DFT results

| Formula | Space group | Theory | Net magnetic moment [μB/atom] |
|---|---|---|---|
| Sc4NaSe5 | Immm, orthorhombic | r2SCAN+rVV10 | 0.00 |
| magnesium metaphosphate | C2/c, monoclinic | r2SCAN+rVV10 | 0.00 |
| PbPd6Y | Fm-3m, cubic | PBEsol | 0.00 |
| Au4Pt | I4/m, tetragonal | r2SCAN | 0.00 |
| NaRbSiO3 | Pna2_1, orthorhombic | r2SCAN | 0.00 |
| FeLi4Sb2 | Cm, monoclinic | r2SCAN | 0.00 |
| K2VO5B | Pm, monoclinic | r2SCAN | 0.00 |
| HgWO4 | C2/c | r2SCAN+rVV10 | 0.00 |